{"compound": "MgCd2BeTe4", "space_group": "Cm", "method": "PBE", "ρ_calc [g/cm3]": 4.973, "average nearest-neighbor distance [Å]": 2.653, "lattice parameter a [Å]": 14.88, "b [Å]": 4.460, "unit-cell parameter c [Å]": 7.838, "angle between the a and c axes of the conventional cell [°]": 99.39}